Calculated properties

Within a mean-field microkinetic model on optB88-vdW//rev-vdW-DF2 (worse than guessing on published processes), the Ru(tmm)(CO)3/HCHO thermal ALD process for Ru on Ru(0001) (doses: 10 Pa for 2 s then 100 Pa for 10 s, with 5 s purges, tmm: trimethylenemethane) (remark: this model missed its lab check; the model has no sink for the precursor's carbon, so any that stays limits growth; no growth of Ru, with solid C favoured; that may be false, as this functional puts deposition too far uphill) is found to have a net Ru growth per cycle at 200 °C of 0.12 atoms/nm².